DFT results

Compound & System & Theory & Remark & E − E_wz [meV per formula unit] \\
\hline
Al-doped rocksalt Ga₀.₇₅Sc₀.₂₅N with 50% of the cation sites substituted & stress-free, Al₂₄Sc₁₂Ga₁₂N₄₈ SQS supercell, one configuration & GGA-PBEsol & the same calculation in r2SCAN+rVV10 missed its lab check & 213.2 \\
B-doped rocksalt Al₀.₇₅Sc₀.₂₅N with 2.08% of the cation sites substituted & stress-free, Al₃₅Sc₁₂BN₄₈ SQS supercell, one configuration & r2SCAN+rVV10 & this method missed its lab check & 165.9 \\
zinc blende GaN co-doped with 16.7% Ca and 16.7% Si on the cation sites & stress-free, Ga₃₂Ca₈Si₈N₄₈ SQS supercell, one configuration & HSE06 on r2SCAN+rVV10 geometries & not checked against measurements & 37.0 \\
zinc blende GaN co-doped with 8.33% Sr and 8.33% Zr on the cation sites & stress-free, Ga₄₀Sr₄Zr₄N₄₈ SQS supercell, one configuration & r2SCAN+rVV10 & not checked against measurements & 29.1 \\
In-doped rocksalt AlN with 16.7% of the cation sites substituted & stress-free, Al₄₀In₈N₄₈ SQS supercell, one configuration & r2SCAN+rVV10 & this method missed its lab check & 469.4 \\
cubic zinc-blende Al₀.₈₃Sc₀.₁₇N with 16.7% of the cations substituted by Y & stress-free, Al₃₂Sc₈Y₈N₄₈ SQS supercell, one configuration & GGA-PBEsol & not checked against measurements & 102.1 \\
cubic rocksalt (B1) AlN with zinc and titanium substituting 16.7% and 16.7% of the cations, respectively & stress-free, Al₃₂Zn₈Ti₈N₄₈ SQS supercell, one configuration & HSE06 on r2SCAN+rVV10 geometries & the same calculation in r2SCAN+rVV10 missed its lab check & 254.9 \\
sphalerite-type GaN with Zr occupying 18.8% of the cation sublattice and compensating vacancies occupying 6.25% of it & stress-free, Ga₃₆Zr₉N₄₈ SQS supercell, one configuration & GGA-PBEsol & not checked against measurements & 44.5 \\
layered hexagonal phase of AlN with an antimony cation fraction of 16.7%, constrained to stay flat & stress-free, Al₄₀Sb₈N₄₈ SQS supercell, one configuration & LDA & not checked against measurements & 240.1 \\
zinc blende Al0.67Sc0.33N with Be on 8.33% of the cation sites and O on 8.33% of the anion sites & stress-free, one quasi-random Al28Sc16Be4N44O4 cell & HSE06 on r2SCAN+rVV10 geometries & not checked against measurements & 112.9 \\
cubic zinc-blende AlN with 8.33% of the cations substituted by La & stress-free, Al₄₄La₄N₄₈ SQS supercell, one configuration & r²SCAN & not checked against measurements & 13.3 \\
Mg-doped rocksalt ZnO with 41.7% of the cation sites substituted & stress-free, Zn₂₈Mg₂₀O₄₈ SQS supercell, one configuration & r²SCAN & the same calculation in r2SCAN+rVV10 missed its lab check & 28.9 \\
AlN constrained to the flat-layered hexagonal structure with In (16.7% of total cations) progressively filling consecutive cation layers stacked along [0001] & Al₄₀In₈N₄₈ periodic cell, no epitaxial constraint, relaxed lattice & r2SCAN+rVV10 & not checked against measurements & 323.3 \\
layered hexagonal (held flat) AlN with Zn on 16.7% of the cation sites and Zr on 16.7% of the cation sites & stress-free, one quasi-random Al32Zn8Zr8N48 cell & LDA & not checked against measurements & 132.9 \\
nonpolar layered hexagonal Al₀.₇₅Sc₀.₂₅N in which the layers are held flat, magnesium substitutes for 18.8% of the cations and 6.25% of the nitrogen sites are left empty to compensate & stress-free, Al₂₇Sc₁₂Mg₉N₄₅ SQS supercell, one configuration & HSE06 on r2SCAN+rVV10 geometries & not checked against measurements & -9.5 \\
layered hexagonal phase of AlN with an yttrium cation fraction of 50%, constrained to stay flat & stress-free, Al₂₄Y₂₄N₄₈ SQS supercell, one configuration & r²SCAN & not checked against measurements & 151.1 \\
sphalerite-type GaN with Ge occupying 6.25% of the cation sublattice and compensating vacancies occupying 2.08% of it & stress-free, Ga₄₄Ge₃N₄₈ SQS supercell, one configuration & LDA & not checked against measurements & 15.1 \\
layered hexagonal phase of Ga₀.₇₅Sc₀.₂₅N with a boron cation fraction of 2.08%, constrained to stay flat & stress-free, Ga₃₅Sc₁₂BN₄₈ SQS supercell, one configuration & GGA-PBEsol & not checked against measurements & 244.8 \\
zinc-blende AlN co-doped with 4.17% Ca on the cation sublattice and 4.17% O on the anion sublattice & stress-free, Al₄₆Ca₂N₄₆O₂ SQS supercell, one configuration & r2SCAN+rVV10 & not checked against measurements & 56.0 \\
zinc blende AlN with Mg on 12.5% of the cation sites and Sn on 12.5% of the cation sites & stress-free, one quasi-random Al36Mg6Sn6N48 cell & r²SCAN & not checked against measurements & 18.2 \\
GaN constrained to the flat-layered hexagonal structure with Sc (16.7% of total cations) progressively filling consecutive cation layers stacked along [0001] & Ga₄₀Sc₈N₄₈ periodic cell, no epitaxial constraint, relaxed lattice & r²SCAN & not checked against measurements & 370.7 \\
layered hexagonal (held flat) GaN with Zr on 12.5% of the cation sites and compensating vacancies on 4.17% of the cation sites & stress-free, one quasi-random Ga40Zr6N48 cell & GGA-PBEsol & not checked against measurements & 289.9 \\
Lu-doped rocksalt AlN with 50% of the cation sites substituted & stress-free, Al₂₄Lu₂₄N₄₈ SQS supercell, one configuration & r2SCAN+rVV10 & this method missed its lab check & 149.2 \\
cubic zinc-blende AlN with 33.3% of the cations substituted by Nd & stress-free, Al₃₂Nd₁₆N₄₈ SQS supercell, one configuration & r²SCAN & not checked against measurements & 63.6 \\
rock salt GaN with Mg on 6.25% of the cation sites and compensating vacancies on 2.08% of the N sites & stress-free, one quasi-random Ga45Mg3N47 cell & r2SCAN+rVV10 & this method missed its lab check & 734.4 \\
layered hexagonal (held flat) ZnO with Mg on 25% of the cation sites & stress-free, one quasi-random Zn36Mg12O48 cell & r2SCAN+rVV10 & not checked against measurements & 59.7 \\
Gd-doped rocksalt AlN with 4.17% of the cation sites substituted & stress-free, Al₄₆Gd₂N₄₈ SQS supercell, one configuration & r2SCAN+rVV10 & this method missed its lab check & 359.8 \\
layered hexagonal (held flat) GaN with Zn on 2.08% of the cation sites and O on 2.08% of the anion sites & stress-free, one quasi-random Ga47ZnN47O cell & r2SCAN+rVV10 & not checked against measurements & 476.6 \\
zinc blende AlN with Gd on 33.3% of the cation sites & stress-free, one quasi-random Al32Gd16N48 cell & LDA & not checked against measurements & 83.0 \\
cubic zinc-blende ZnO with 4.17% of the cations substituted by Ca & stress-free, Zn₄₆Ca₂O₄₈ SQS supercell, one configuration & r2SCAN+rVV10 & not checked against measurements & 19.9 \\
sphalerite-type Al₀.₇₅Sc₀.₂₅N with Ti occupying 18.8% of the cation sublattice and compensating vacancies occupying 6.25% of it & stress-free, Al₂₄Sc₁₂Ti₉N₄₈ SQS supercell, one configuration & r2SCAN+rVV10 & not checked against measurements & 123.5 \\
layered hexagonal phase of GaN with a boron cation fraction of 12.5%, constrained to stay flat & stress-free, Ga₄₂B₆N₄₈ SQS supercell, one configuration & HSE06 on r2SCAN+rVV10 geometries & not checked against measurements & 405.0 \\